Computed values

formula & space group & functional & remark & DOS within ~0.2 eV of E$_F$ [states/eV per atom] & spin polarisation in the vicinity of the Fermi level [%] & largest local spin magnetic moment μ$_{spin}$ [μ_B] \\
\hline
Ta$_2$Nb$_2$CrN$_5$ & I4mm & r2SCAN & not the ground state & 0.376 & 6.97 & 2.644 \\